| crystal | symmetry | method | remark | result |
|---|---|---|---|---|
| Mo3Zr2Ge4 | P2_1/c, monoclinic | r2SCAN | - | nearest-neighbour Mo–Ge distance 2.52 angstrom; nearest-neighbour Zr–Ge distance 2.76 angstrom |
| Y2Rb2SeS3 | P3m1, trigonal | r2SCAN+rVV10 | - | nearest-neighbour Y–S distance 2.77 angstrom; nearest-neighbour Y–Se distance 2.86 angstrom; nearest-neighbour Rb–S distance 3.30 angstrom |
| C12H12CdI2N6 | P-1, triclinic | r2SCAN+rVV10 | - | electric field gradient V_zz at Cd 5.61 ×10²¹ V/m²; quadrupole asymmetry parameter for cadmium 0.13; electric field gradient V_zz at I -21.8 ×10²¹ V/m²; quadrupole asymmetry parameter for iodine 0.36; size of the I NMR quadrupolar coupling C_Q 362 MHz; highest zero-field quadrupole resonance frequency of the I nuclei 106 MHz |
| Ni2Mn | Pnma, orthorhombic | r2SCAN | - | mean Mn Bader volume 10.6 Å^3; mean Ni Bader volume 12.1 Å^3 |
| ZnNi4La | F-43m, cubic | r2SCAN | - | plasma frequency ω_p 3.02 eV; rms band velocity at the Fermi level 3.41 ×10⁵ m/s; interconnect figure of merit ρλ 19.1 ×10⁻¹⁶ Ω m²; charge-current spin polarization P_j -31 % |
| Ni2SrSb2 | I4/mmm, tetragonal | HSE06 | - | computed E_g (with SOC) 0.00 eV |
| Cr5O10P2 | P-1, triclinic | r2SCAN+U | - | electron effective mass along a direction 15° from [100] 9.0 m0; conduction-band effective mass 21° off the ac-plane normal 21 m0; conduction-band effective mass at 15° from [11−1] 37 m0 |
| Zn4ZrBa | P6/mmm, hexagonal | r2SCAN | metallic, and in good metals electrons carry most of the heat | bulk-to-shear modulus ratio 2.05; compressional wave velocity 4.04 km s⁻¹; shear wave velocity 2.19 km s⁻¹; Debye sound velocity v_D 2.45 km s⁻¹; T_Debye 259 K; minimum lattice thermal conductivity κ_min 0.59 W/m-K |
| C14H14O3S | P-1, triclinic | r2SCAN+rVV10 | - | occupation n_2p per C atom 2.8; carbon 2p band centre (filled states only, valence band top at zero) -4.62 eV; occupation n_1s per H atom 0.7; hydrogen 1s band centre (filled states only, valence band top at zero) -5.27 eV; occupation n_2p per O atom 4.7; oxygen 2p band centre (filled states only, valence band top at zero) -3.43 eV |
| RhSrF6 | P-1, triclinic | r2SCAN | - | cell volume per atom 12.7 Å3/atom |
| Al3Zn6Ag | P-3m1, trigonal | r2SCAN | - | product of resistivity and electron mean free path along the least favourable axis 10.9 ×10⁻¹⁶ Ω m² |
| In3PdRhTi3 | P-6, hexagonal | r2SCAN | - | occupation n_5s per In atom 1.1; occupied In 5s band centre relative to E_F -6.21 eV; occupation n_5p per In atom 2.4; occupied In 5p band centre relative to E_F -3.21 eV |
| Ru2MnZr | P4/mmm, tetragonal | r2SCAN | - | logarithmic volume derivative of the magnetic moment 0.69; bulk modulus 191 GPa |
| C13H16FNO | P2_1, monoclinic | r2SCAN+rVV10 | - | average electron effective mass 6.50 m0 |
| NbCa2N3 | C2/c, monoclinic | r2SCAN | - | C11 263 GPa; C12 71.8 GPa; C13 59.0 GPa; C22 166 GPa; C23 116 GPa; C33 198 GPa |
| AgAc4LiO8 | Cmmm, orthorhombic | r2SCAN | - | occupation n_2p per O atom 4.8; oxygen 2p band centre (filled states only, valence band top at zero) -1.43 eV |